First-principles data

| Formula | Space group | Method | Result |
|---|---|---|---|
| C$_{17}$H$_{12}$BrFN$_{2}$O$_{2}$ | P$\bar{1}$, triclinic | r2SCAN+rVV10 | nearest neighbours (C–Br) 1.90 Å |
| SrAgBr$_{6}$ | P$\bar{1}$, triclinic | HSE06 hybrid DFT | calculated least direct gap 1.14 eV |